First-principles data

With HSE06-D3(BJ)//r²SCAN+rVV10 with a ωB97M-V cluster correction, we obtain for the reaction O-Cu(hfac)* + N2H4 → O-Cu(NHNH2)* + Hhfac (co-reactant's ligand exchange; following O-H* + Cu(hfac)2 → O-Cu(hfac)* + Hhfac; the grafted Cu is bonded to one O of the surface) on α-cristobalite SiO2(101) with 4.9 single Si-OH groups per nm² (in-plane supercell area 1.63 nm²) (remark: not checked against measurements) a ΔE_ads before reaction (negative if bound) of -1.60 eV, a reaction energy from separated reactants to separated products of 0.49 eV, a reaction energy ΔE, separated reactants → adsorbed products (before desorption) of 0.48 eV and a desorption energy of the gaseous product of 0.01 eV.

With HSE06-D3(BJ)//r²SCAN+rVV10, we obtain for the etch step (*N)2SiF2 + H(g) → (*N)SiF2• + *NH (H• breaking the Si-N back bond, from the N side; once the site has reacted with 1 HF; the site also has a dative bond to *NH2) on β-Si3N4(0001) with 6.0 F and 6.0 NH per nm² (1.50 nm² cell) (remark: not checked against measurements) an energy of adsorption before reaction (negative = favourable) of -0.03 eV and a relative energy of the product at the best site found (separated reactants as zero) of 0.04 eV.

Calculations on the etch step COF2(g) → COF (on 1 Ge) + F (on 1 Ge) (COF2 breaking its C-F bond) on p(2×2) buckled-dimer reconstruction of clean Ge(100) (A_cell = 1.28 nm²) with RPBE//r²SCAN+rVV10 (remark: not checked against measurements; the adsorbed state is a chemically bound adduct; the path starts from an adduct) yield an energy of adsorption before reaction (negative = favourable) of 0.20 eV.

Calculations on the reaction GeH4(g) → GeH3* + H* (dissociative adsorption; GeH3 goes to the Al adatom and H to the N rest atom) at an adatom and the nearest rest atom (bare Al and bare N) on clean AlN(000-1)-(2×2) with Al adatoms (in-plane supercell area 1.00 nm²) with r²SCAN+rVV10 (remark: not checked against measurements) yield a ΔE_ads before reaction (negative if bound) of -0.61 eV and an energy change from the separated reactants to the product, at the best site located of -2.88 eV.

With HSE06-D3(BJ)//r²SCAN+rVV10, we obtain for the reaction GeH3(g) + H* → GeH4(g) (abstraction by a radical) at a surface Si atom on H/Si(111) (in-plane supercell area 1.15 nm²) (remark: not checked against measurements) a ΔE_ads before reaction (negative if bound) of -0.32 eV, a reaction energy from separated reactants to separated products of -0.29 eV, a reaction energy ΔE, separated reactants → adsorbed products (before desorption) of -0.54 eV and a desorption energy of the gaseous product of 0.25 eV.